Calculated properties

At the PET-OMAD-S (machine-learned potential) level, GaCuSr (P6_3/mmc, hexagonal) shows a volume per atom of 23.2 Å³/atom.
At the PET-OMAD-S (machine-learned potential) level, CuSbSe (Pnma) shows a ΔHf of -0.09 eV atom⁻¹.
At the DFT-PBEsol level, TiCa6O8 (Fm-3m, cubic) shows a hole eff. mass (directional harmonic avg.) of 1.200 m₀, a shear modulus (VRH average) of 76.07 GPa, a VRH Young's modulus of 186.6 GPa, an elastic tensor component C11 of 218.9 GPa and an elastic tensor component C12 of 60.92 GPa.
According to DFT-r2SCAN, SnScBa2O6 (Fm-3m, cubic) has a density of states N(E) averaged over approximately EF ± 0.2 eV of 0.787 states/eV per atom, a shear modulus (VRH average) of 75.70 GPa, a VRH Young's modulus of 192.8 GPa, an elastic tensor component C11 of 261.2 GPa, an elastic tensor component C12 of 82.01 GPa and an elastic tensor component C44 of 67.62 GPa.
According to DFT-r2SCAN, PbHg4SeTe4 (R3m) (on the lattice of CdHg4SeTe4) has an average nearest-neighbor distance of 2.788 Å and a ⟨d⟩ from the Pb site to its 4 NNs of 3.027 Å.
According to DFT-r2SCAN, Al6P2AsSb3 (P3m1, trigonal) (-1.5% biaxial strain in the (11-20) plane) has an a-axis lattice constant of 4.094 Å, a unit-cell edge length c of 20.17 Å, a volumetric mass density of 3.721 g/cc, an average nearest-neighbor distance of 2.466 Å, a shortest bond length from As to its first coordination sphere of 2.447 Å and a longest center-to-vertex distance in the As coordination polyhedron of 2.496 Å.
According to DFT-r2SCAN, Ag2BeGeS4 (I-4, tetragonal) (+3.38% shear strain between [110] and [001]) has a strain energy per atom of 1.726 meV atom⁻¹ and a tangential stress of 0.845 GPa.
At the r2SCAN+D3(BJ) level, GaTaO4 (gallium tantalate) (I4_1md, tetragonal) shows a ΔHf of -2.67 eV atom⁻¹.